Relaxed structures from a DFT study of the reaction NH3(g) + C2H5* → NH2* + C2H6(g) (exchange with a surface group; the molecule's H atom bonds to the surface group's C atom, and the rest of the molecule stays on the surface) at a surface Al atom on otherwise clean AlN(10-10); a neighbouring N bears H

They can include metastable forms, forms that only their symmetry keeps from distorting, and reference structures, such as a clean host or a free molecule. Many lattices were held, and may come from another functional. Learned potentials proposed many of the starting structures, and made any amorphous part.

A slab (48 Al, 2 C, 25 H and 49 N atoms), relaxed in r2SCAN+rVV10 with the first 48 atoms held:
124
Lattice="12.4152 0 0 0 9.9456 0 0 0 25" pbc="T T F"
H 0 4.48 6
H 3.104 4.48 6
H 6.208 4.48 6
H 9.311 4.48 6
H 0 9.453 6
H 3.104 9.453 6
H 6.208 9.453 6
H 9.311 9.453 6
H 0 2.213 6.542
H 3.104 2.213 6.542
H 6.208 2.213 6.542
H 9.311 2.213 6.542
H 0 7.186 6.542
H 3.104 7.186 6.542
H 6.208 7.186 6.542
H 9.311 7.186 6.542
Al 0 0 7.501
Al 3.104 0 7.501
Al 6.208 0 7.501
Al 9.311 0 7.501
N 0 1.898 7.501
N 3.104 1.898 7.501
N 6.208 1.898 7.501
N 9.311 1.898 7.501
Al 0 4.973 7.501
Al 3.104 4.973 7.501
Al 6.208 4.973 7.501
Al 9.311 4.973 7.501
N 0 6.871 7.501
N 3.104 6.871 7.501
N 6.208 6.871 7.501
N 9.311 6.871 7.501
Al 1.552 2.486 8.397
Al 4.656 2.486 8.397
Al 7.76 2.486 8.397
Al 10.863 2.486 8.397
N 1.552 4.385 8.397
N 4.656 4.385 8.397
N 7.76 4.385 8.397
N 10.863 4.385 8.397
Al 1.552 7.459 8.397
Al 4.656 7.459 8.397
Al 7.76 7.459 8.397
Al 10.863 7.459 8.397
N 1.552 9.357 8.397
N 4.656 9.357 8.397
N 7.76 9.357 8.397
N 10.863 9.357 8.397
N 1.558 1.879 10.177
N 4.663 1.875 10.173
N 7.752 1.879 10.178
N 10.859 1.879 10.186
Al 1.55 4.929 10.193
Al 4.658 4.934 10.184
Al 7.76 4.926 10.194
Al 10.861 4.929 10.2
N 1.551 6.841 10.176
N 4.655 6.845 10.174
N 7.759 6.84 10.175
N 10.865 6.843 10.176
Al 1.55 9.918 10.193
Al 4.658 9.92 10.191
Al 7.761 9.921 10.19
Al 10.862 9.916 10.196
Al 9.312 7.447 11.038
Al 3.101 7.459 11.026
Al 6.211 7.456 11.028
Al 12.413 7.454 11.039
Al 0.008 2.476 11.052
Al 3.123 2.465 11.067
Al 6.202 2.466 11.097
Al 9.292 2.478 11.071
N 0.003 4.363 11.092
N 3.115 4.361 11.082
N 6.195 4.361 11.085
N 9.308 4.366 11.092
N -0.001 9.34 11.09
N 3.103 9.338 11.077
N 6.214 9.336 11.081
N 9.308 9.333 11.086
N 0.014 1.857 12.895
N 3.112 1.873 12.861
N 6.207 1.88 12.895
N 9.298 1.86 12.89
Al 3.061 4.923 12.892
Al 6.259 4.913 12.899
N 0 6.823 12.873
N 3.107 6.817 12.864
N 6.201 6.816 12.864
N 9.312 6.823 12.87
Al 3.097 9.926 12.936
Al 6.211 9.933 12.931
Al 9.315 9.907 12.942
Al 0 4.92 12.961
Al 9.297 4.914 12.964
Al 0.001 9.903 12.963
Al 10.86 2.594 13.498
Al 1.553 7.568 13.501
Al 4.655 7.602 13.453
Al 7.757 7.551 13.504
Al 10.862 7.567 13.506
Al 1.578 2.583 13.562
Al 7.749 2.561 13.724
N 4.653 4.343 13.71
N 10.861 4.343 13.734
N 1.559 4.352 13.733
N 7.75 4.362 13.748
N 1.558 9.313 13.724
N 4.657 9.335 13.695
N 7.756 9.305 13.743
N 10.859 9.317 13.734
Al 4.652 2.416 13.823
H 4.653 4.631 14.691
H 7.773 0.633 15.175
N 7.73 1.64 15.472
H 2.42 1.123 15.576
C 4.412 2.012 15.761
H 2.407 2.907 15.849
H 4.849 1.039 16.022
H 6.857 1.781 15.978
H 8.495 1.845 16.108
C 2.912 1.958 16.101
H 4.886 2.769 16.408
H 2.701 1.795 17.165

A slab (48 Al, 2 C, 25 H and 49 N atoms), relaxed in r2SCAN+rVV10 with the first 48 atoms held:
124
Lattice="12.4152 0 0 0 9.9456 0 0 0 25" pbc="T T F"
H 0 4.48 6
H 3.104 4.48 6
H 6.208 4.48 6
H 9.311 4.48 6
H 0 9.453 6
H 3.104 9.453 6
H 6.208 9.453 6
H 9.311 9.453 6
H 0 2.213 6.542
H 3.104 2.213 6.542
H 6.208 2.213 6.542
H 9.311 2.213 6.542
H 0 7.186 6.542
H 3.104 7.186 6.542
H 6.208 7.186 6.542
H 9.311 7.186 6.542
Al 0 0 7.501
Al 3.104 0 7.501
Al 6.208 0 7.501
Al 9.311 0 7.501
N 0 1.898 7.501
N 3.104 1.898 7.501
N 6.208 1.898 7.501
N 9.311 1.898 7.501
Al 0 4.973 7.501
Al 3.104 4.973 7.501
Al 6.208 4.973 7.501
Al 9.311 4.973 7.501
N 0 6.871 7.501
N 3.104 6.871 7.501
N 6.208 6.871 7.501
N 9.311 6.871 7.501
Al 1.552 2.486 8.397
Al 4.656 2.486 8.397
Al 7.76 2.486 8.397
Al 10.863 2.486 8.397
N 1.552 4.385 8.397
N 4.656 4.385 8.397
N 7.76 4.385 8.397
N 10.863 4.385 8.397
Al 1.552 7.459 8.397
Al 4.656 7.459 8.397
Al 7.76 7.459 8.397
Al 10.863 7.459 8.397
N 1.552 9.357 8.397
N 4.656 9.357 8.397
N 7.76 9.357 8.397
N 10.863 9.357 8.397
N 1.554 1.88 10.183
N 4.662 1.877 10.175
N 7.757 1.874 10.17
N 10.856 1.878 10.183
Al 1.548 4.931 10.194
Al 4.661 4.937 10.181
Al 7.766 4.927 10.195
Al 10.859 4.928 10.199
N 1.554 6.842 10.179
N 4.653 6.845 10.174
N 7.758 6.84 10.175
N 10.866 6.843 10.173
Al 1.545 9.916 10.191
Al 4.663 9.92 10.189
Al 7.766 9.917 10.195
Al 10.856 9.917 10.2
Al 3.119 2.469 11.049
Al 3.103 7.458 11.027
Al 6.212 7.459 11.029
Al 9.314 7.455 11.043
Al 12.41 7.453 11.041
Al 6.225 2.463 11.079
Al 9.286 2.471 11.09
Al 12.405 2.476 11.054
N 0.006 4.363 11.092
N 3.119 4.363 11.095
N 6.191 4.358 11.079
N 9.311 4.36 11.082
N 0.001 9.339 11.089
N 3.103 9.339 11.077
N 6.207 9.337 11.079
N 9.311 9.337 11.09
N 3.11 1.874 12.878
N 6.227 1.875 12.869
N 9.281 1.863 12.893
N 12.413 1.855 12.896
Al 3.058 4.933 12.902
Al 6.276 4.914 12.886
N 0.004 6.822 12.874
N 3.116 6.824 12.883
N 6.18 6.81 12.861
N 9.323 6.809 12.856
Al 3.09 9.914 12.92
Al 6.242 9.929 12.94
Al 9.302 4.903 12.955
Al 12.407 4.92 12.961
Al 9.299 9.916 12.978
Al 12.405 9.9 12.961
Al 1.55 2.592 13.53
Al 10.83 2.58 13.533
Al 7.762 7.517 13.506
Al 1.549 7.573 13.505
Al 4.664 7.628 13.46
Al 10.856 7.561 13.509
Al 4.692 2.438 13.644
N 4.656 4.308 13.744
N 10.866 4.337 13.731
N 1.561 4.353 13.739
N 7.753 4.381 13.724
N 1.559 9.321 13.724
N 7.752 9.262 13.713
N 10.862 9.309 13.733
N 4.655 9.367 13.705
Al 7.753 2.557 13.867
H 4.697 4.641 14.709
H 4.495 1.085 15.138
N 7.527 1.971 15.575
H 2.3 2.786 15.732
H 2.216 0.985 15.807
H 7.662 0.99 15.791
H 4.742 2.76 15.926
C 4.232 1.789 15.967
C 2.725 1.878 16.19
H 7.85 2.535 16.35
H 4.763 1.277 16.773
H 2.484 1.966 17.252

A slab (48 Al, 2 C, 25 H and 49 N atoms), relaxed in r2SCAN+rVV10 with the first 48 atoms held:
124
Lattice="12.4152 0 0 0 9.9456 0 0 0 25" pbc="T T F"
H 0 4.48 6
H 3.104 4.48 6
H 6.208 4.48 6
H 9.311 4.48 6
H 0 9.453 6
H 3.104 9.453 6
H 6.208 9.453 6
H 9.311 9.453 6
H 0 2.213 6.542
H 3.104 2.213 6.542
H 6.208 2.213 6.542
H 9.311 2.213 6.542
H 0 7.186 6.542
H 3.104 7.186 6.542
H 6.208 7.186 6.542
H 9.311 7.186 6.542
Al 0 0 7.501
Al 3.104 0 7.501
Al 6.208 0 7.501
Al 9.311 0 7.501
N 0 1.898 7.501
N 3.104 1.898 7.501
N 6.208 1.898 7.501
N 9.311 1.898 7.501
Al 0 4.973 7.501
Al 3.104 4.973 7.501
Al 6.208 4.973 7.501
Al 9.311 4.973 7.501
N 0 6.871 7.501
N 3.104 6.871 7.501
N 6.208 6.871 7.501
N 9.311 6.871 7.501
Al 1.552 2.486 8.397
Al 4.656 2.486 8.397
Al 7.76 2.486 8.397
Al 10.863 2.486 8.397
N 1.552 4.385 8.397
N 4.656 4.385 8.397
N 7.76 4.385 8.397
N 10.863 4.385 8.397
Al 1.552 7.459 8.397
Al 4.656 7.459 8.397
Al 7.76 7.459 8.397
Al 10.863 7.459 8.397
N 1.552 9.357 8.397
N 4.656 9.357 8.397
N 7.76 9.357 8.397
N 10.863 9.357 8.397
N 1.564 1.883 10.2
N 4.644 1.873 10.154
N 7.77 1.871 10.15
N 10.853 1.883 10.205
Al 1.552 4.925 10.2
Al 4.65 4.939 10.179
Al 7.771 4.931 10.19
Al 10.858 4.924 10.205
N 1.555 6.842 10.181
N 4.646 6.843 10.171
N 7.767 6.838 10.173
N 10.862 6.842 10.178
Al 1.55 9.92 10.198
Al 4.657 9.918 10.185
Al 7.765 9.915 10.188
Al 10.858 9.919 10.203
Al 6.211 2.478 10.996
Al 6.21 7.439 11.014
Al 3.102 7.464 11.034
Al 9.312 7.456 11.048
Al 12.411 7.451 11.042
N 6.208 9.307 11.048
Al 0.003 2.478 11.073
Al 3.133 2.462 11.101
Al 9.273 2.468 11.107
N 0.003 4.365 11.098
N 3.121 4.357 11.1
N 6.194 4.373 11.063
N 9.305 4.357 11.099
N 0 9.338 11.09
N 3.107 9.349 11.094
N 9.308 9.345 11.102
N 6.221 1.833 12.69
N 0.007 1.861 12.913
Al 3.068 4.917 12.911
Al 6.264 4.924 12.875
N -0.001 6.822 12.876
N 3.122 6.82 12.883
N 6.191 6.818 12.858
N 9.307 6.812 12.875
Al 6.23 9.915 12.871
N 3.163 1.887 12.966
N 9.238 1.87 12.971
Al 9.287 4.896 12.974
Al 12.412 4.917 12.968
Al 3.107 9.933 12.957
Al 9.293 9.918 12.988
Al 12.409 9.901 12.957
Al 10.833 2.586 13.538
Al 1.553 7.564 13.503
Al 4.666 7.629 13.459
Al 7.754 7.553 13.506
Al 10.855 7.562 13.51
Al 1.572 2.582 13.618
Al 4.831 2.41 13.745
N 4.67 4.31 13.73
N 10.86 4.342 13.741
N 1.561 4.359 13.744
N 7.73 4.35 13.741
N 1.559 9.313 13.724
N 7.734 9.3 13.726
N 10.859 9.312 13.735
N 4.678 9.368 13.718
Al 7.587 2.544 13.76
H 4.724 4.64 14.697
N 6.156 2.169 15.218
H 1.252 1.247 15.283
H 6.18 1.196 15.53
H 2.181 2.768 15.775
H 3.535 0.572 15.942
C 1.75 1.807 16.1
H 6.165 2.743 16.058
C 2.803 0.884 16.694
H 0.959 2.076 16.805
H 2.336 9.918 17.073
H 3.332 1.368 17.52

A slab (48 Al, 2 C, 25 H and 49 N atoms), relaxed in r2SCAN+rVV10 with the first 48 atoms held:
124
Lattice="12.4152 0 0 0 9.9456 0 0 0 25" pbc="T T F"
H 0 4.48 6
H 3.104 4.48 6
H 6.208 4.48 6
H 9.311 4.48 6
H 0 9.453 6
H 3.104 9.453 6
H 6.208 9.453 6
H 9.311 9.453 6
H 0 2.213 6.542
H 3.104 2.213 6.542
H 6.208 2.213 6.542
H 9.311 2.213 6.542
H 0 7.186 6.542
H 3.104 7.186 6.542
H 6.208 7.186 6.542
H 9.311 7.186 6.542
Al 0 0 7.501
Al 3.104 0 7.501
Al 6.208 0 7.501
Al 9.311 0 7.501
N 0 1.898 7.501
N 3.104 1.898 7.501
N 6.208 1.898 7.501
N 9.311 1.898 7.501
Al 0 4.973 7.501
Al 3.104 4.973 7.501
Al 6.208 4.973 7.501
Al 9.311 4.973 7.501
N 0 6.871 7.501
N 3.104 6.871 7.501
N 6.208 6.871 7.501
N 9.311 6.871 7.501
Al 1.552 2.486 8.397
Al 4.656 2.486 8.397
Al 7.76 2.486 8.397
Al 10.863 2.486 8.397
N 1.552 4.385 8.397
N 4.656 4.385 8.397
N 7.76 4.385 8.397
N 10.863 4.385 8.397
Al 1.552 7.459 8.397
Al 4.656 7.459 8.397
Al 7.76 7.459 8.397
Al 10.863 7.459 8.397
N 1.552 9.357 8.397
N 4.656 9.357 8.397
N 7.76 9.357 8.397
N 10.863 9.357 8.397
N 1.559 1.878 10.177
N 4.664 1.874 10.172
N 7.752 1.879 10.178
N 10.859 1.879 10.186
Al 1.551 4.929 10.193
Al 4.658 4.935 10.184
Al 7.76 4.926 10.194
Al 10.861 4.929 10.2
N 1.551 6.841 10.176
N 4.655 6.845 10.174
N 7.759 6.84 10.174
N 10.865 6.843 10.175
Al 1.55 9.917 10.193
Al 4.658 9.919 10.191
Al 7.761 9.921 10.19
Al 10.861 9.916 10.196
Al 9.312 7.447 11.037
Al 3.101 7.459 11.027
Al 6.21 7.456 11.027
Al 12.414 7.454 11.04
Al 0.008 2.475 11.051
Al 3.124 2.464 11.067
Al 6.203 2.465 11.097
Al 9.292 2.477 11.071
N 0.003 4.362 11.091
N 3.116 4.36 11.082
N 6.195 4.361 11.085
N 9.308 4.366 11.091
N 3.103 9.338 11.076
N 6.214 9.336 11.081
N 9.307 9.333 11.086
N 12.413 9.339 11.089
N 0.013 1.854 12.892
N 3.113 1.871 12.863
N 6.208 1.879 12.894
N 9.298 1.858 12.889
Al 3.063 4.92 12.893
Al 6.259 4.91 12.898
N 0 6.821 12.873
N 3.107 6.815 12.865
N 6.201 6.814 12.863
N 9.313 6.821 12.869
Al 3.098 9.924 12.936
Al 6.212 9.931 12.93
Al 9.314 9.906 12.942
Al -0.001 4.919 12.96
Al 9.298 4.912 12.963
Al 0.001 9.901 12.962
Al 10.86 2.592 13.497
Al 7.757 7.549 13.503
Al 1.554 7.565 13.503
Al 4.656 7.6 13.454
Al 10.862 7.565 13.507
Al 1.577 2.581 13.556
Al 7.749 2.56 13.723
N 1.559 4.349 13.731
N 4.654 4.34 13.711
N 10.861 4.342 13.733
N 7.751 4.36 13.747
N 1.558 9.311 13.72
N 4.658 9.332 13.693
N 7.756 9.303 13.743
N 10.858 9.315 13.733
Al 4.654 2.412 13.825
H 4.654 4.627 14.692
H 7.766 0.635 15.177
N 7.737 1.642 15.474
H 2.446 1.102 15.598
C 4.435 1.998 15.764
H 2.427 2.881 15.881
H 4.882 1.027 16.015
H 6.876 1.795 15.997
H 8.518 1.837 16.094
C 2.94 1.935 16.124
H 4.914 2.756 16.406
H 2.743 1.766 17.19

A slab (48 Al, 2 C, 25 H and 49 N atoms), relaxed in r2SCAN+rVV10 with the first 48 atoms held:
124
Lattice="12.4152 0 0 0 9.9456 0 0 0 25" pbc="T T F"
H 0 4.48 6
H 3.104 4.48 6
H 6.208 4.48 6
H 9.311 4.48 6
H 0 9.453 6
H 3.104 9.453 6
H 6.208 9.453 6
H 9.311 9.453 6
H 0 2.213 6.542
H 3.104 2.213 6.542
H 6.208 2.213 6.542
H 9.311 2.213 6.542
H 0 7.186 6.542
H 3.104 7.186 6.542
H 6.208 7.186 6.542
H 9.311 7.186 6.542
Al 0 0 7.501
Al 3.104 0 7.501
Al 6.208 0 7.501
Al 9.311 0 7.501
N 0 1.898 7.501
N 3.104 1.898 7.501
N 6.208 1.898 7.501
N 9.311 1.898 7.501
Al 0 4.973 7.501
Al 3.104 4.973 7.501
Al 6.208 4.973 7.501
Al 9.311 4.973 7.501
N 0 6.871 7.501
N 3.104 6.871 7.501
N 6.208 6.871 7.501
N 9.311 6.871 7.501
Al 1.552 2.486 8.397
Al 4.656 2.486 8.397
Al 7.76 2.486 8.397
Al 10.863 2.486 8.397
N 1.552 4.385 8.397
N 4.656 4.385 8.397
N 7.76 4.385 8.397
N 10.863 4.385 8.397
Al 1.552 7.459 8.397
Al 4.656 7.459 8.397
Al 7.76 7.459 8.397
Al 10.863 7.459 8.397
N 1.552 9.357 8.397
N 4.656 9.357 8.397
N 7.76 9.357 8.397
N 10.863 9.357 8.397
N 1.559 1.879 10.177
N 4.665 1.874 10.172
N 7.751 1.879 10.178
N 10.856 1.878 10.182
Al 1.552 4.93 10.193
Al 4.659 4.935 10.185
Al 7.759 4.927 10.194
Al 10.861 4.93 10.2
N 1.552 6.841 10.176
N 4.655 6.845 10.175
N 7.759 6.84 10.174
N 10.865 6.843 10.176
Al 1.551 9.916 10.194
Al 4.658 9.918 10.193
Al 7.76 9.921 10.19
Al 10.861 9.915 10.195
Al 0.003 2.476 11.041
Al 9.312 7.446 11.038
Al -0.001 7.452 11.041
Al 3.101 7.46 11.03
Al 6.21 7.457 11.029
Al 3.127 2.464 11.064
Al 6.202 2.465 11.1
Al 9.29 2.478 11.068
N 0.004 4.363 11.093
N 3.116 4.361 11.085
N 6.196 4.361 11.084
N 9.308 4.366 11.091
N 3.103 9.338 11.08
N 6.214 9.337 11.082
N 9.307 9.332 11.084
N 12.413 9.338 11.087
N 0.005 1.853 12.876
N 3.116 1.87 12.863
N 6.206 1.881 12.898
N 9.298 1.858 12.883
Al 3.067 4.92 12.898
Al 6.26 4.91 12.898
N 0.003 6.822 12.877
N 3.106 6.816 12.871
N 6.201 6.814 12.864
N 9.314 6.822 12.869
Al 3.099 9.925 12.945
Al 6.212 9.934 12.934
Al 9.313 9.906 12.939
Al -0.001 4.92 12.966
Al 9.298 4.913 12.963
Al 12.414 9.901 12.958
Al 1.568 2.583 13.511
Al 10.857 2.592 13.49
Al 7.757 7.55 13.504
Al 1.555 7.572 13.508
Al 4.657 7.6 13.459
Al 10.862 7.566 13.508
Al 7.751 2.56 13.723
N 1.561 4.34 13.737
N 4.657 4.341 13.71
N 10.861 4.341 13.733
N 7.752 4.361 13.746
N 1.555 9.319 13.723
N 4.66 9.333 13.696
N 7.758 9.303 13.742
N 10.858 9.317 13.731
Al 4.651 2.414 13.84
H 4.663 4.635 14.69
H 7.8 0.638 15.182
N 7.795 1.647 15.474
C 4.507 2.008 15.786
H 5.086 1.103 16.024
H 3.474 1.669 15.968
H 6.966 1.816 16.039
H 8.609 1.834 16.053
H 5.811 3.6 16.589
H 4.097 3.96 16.674
C 4.825 3.146 16.767
H 4.801 2.834 17.818

A slab (48 Al, 2 C, 25 H and 49 N atoms), relaxed in r2SCAN+rVV10 with the first 48 atoms held:
124
Lattice="12.4152 0 0 0 9.9456 0 0 0 25" pbc="T T F"
H 0 4.48 6
H 3.104 4.48 6
H 6.208 4.48 6
H 9.311 4.48 6
H 0 9.453 6
H 3.104 9.453 6
H 6.208 9.453 6
H 9.311 9.453 6
H 0 2.213 6.542
H 3.104 2.213 6.542
H 6.208 2.213 6.542
H 9.311 2.213 6.542
H 0 7.186 6.542
H 3.104 7.186 6.542
H 6.208 7.186 6.542
H 9.311 7.186 6.542
Al 0 0 7.501
Al 3.104 0 7.501
Al 6.208 0 7.501
Al 9.311 0 7.501
N 0 1.898 7.501
N 3.104 1.898 7.501
N 6.208 1.898 7.501
N 9.311 1.898 7.501
Al 0 4.973 7.501
Al 3.104 4.973 7.501
Al 6.208 4.973 7.501
Al 9.311 4.973 7.501
N 0 6.871 7.501
N 3.104 6.871 7.501
N 6.208 6.871 7.501
N 9.311 6.871 7.501
Al 1.552 2.486 8.397
Al 4.656 2.486 8.397
Al 7.76 2.486 8.397
Al 10.863 2.486 8.397
N 1.552 4.385 8.397
N 4.656 4.385 8.397
N 7.76 4.385 8.397
N 10.863 4.385 8.397
Al 1.552 7.459 8.397
Al 4.656 7.459 8.397
Al 7.76 7.459 8.397
Al 10.863 7.459 8.397
N 1.552 9.357 8.397
N 4.656 9.357 8.397
N 7.76 9.357 8.397
N 10.863 9.357 8.397
N 1.56 1.879 10.179
N 4.664 1.874 10.173
N 7.751 1.879 10.178
N 10.856 1.878 10.182
Al 1.551 4.929 10.193
Al 4.659 4.935 10.185
Al 7.759 4.926 10.194
Al 10.861 4.93 10.199
N 1.551 6.841 10.176
N 4.655 6.846 10.175
N 7.759 6.839 10.174
N 10.865 6.843 10.175
Al 1.55 9.917 10.193
Al 4.658 9.919 10.192
Al 7.761 9.922 10.189
Al 10.861 9.915 10.196
Al 0.003 2.476 11.042
Al 9.312 7.447 11.038
Al -0.001 7.453 11.04
Al 3.1 7.461 11.029
Al 6.211 7.457 11.028
Al 3.128 2.464 11.068
Al 6.202 2.465 11.101
Al 9.29 2.478 11.069
N 0.003 4.364 11.092
N 3.115 4.36 11.084
N 6.196 4.36 11.084
N 9.308 4.366 11.091
N 3.102 9.34 11.078
N 6.215 9.338 11.079
N 9.308 9.333 11.085
N 12.414 9.338 11.088
N 0.005 1.854 12.878
N 3.117 1.87 12.873
N 6.206 1.88 12.9
N 9.296 1.859 12.885
Al 3.066 4.923 12.896
Al 6.26 4.911 12.897
N 0.002 6.823 12.876
N 3.105 6.818 12.868
N 6.203 6.816 12.861
N 9.314 6.822 12.869
Al 3.098 9.925 12.941
Al 6.213 9.934 12.929
Al 9.313 9.907 12.939
Al 9.298 4.914 12.963
Al 12.413 4.922 12.963
Al -0.001 9.901 12.959
Al 1.567 2.587 13.513
Al 10.857 2.593 13.492
Al 7.758 7.55 13.504
Al 1.554 7.572 13.507
Al 4.658 7.6 13.455
Al 10.862 7.567 13.508
Al 7.75 2.561 13.727
N 1.56 4.345 13.735
N 4.656 4.347 13.705
N 10.861 4.342 13.732
N 7.752 4.362 13.746
N 1.556 9.319 13.725
N 4.66 9.333 13.686
N 7.757 9.303 13.741
N 10.858 9.317 13.731
Al 4.655 2.416 13.848
H 4.656 4.636 14.686
H 7.796 0.631 15.175
N 7.77 1.639 15.471
C 4.492 2.225 15.825
H 6.916 1.79 16.006
H 3.55 2.767 16.032
H 8.558 1.833 16.082
H 3.628 0.261 16.179
H 5.24 2.89 16.297
H 5.347 0.286 16.402
C 4.442 0.883 16.561
H 4.301 1 17.642
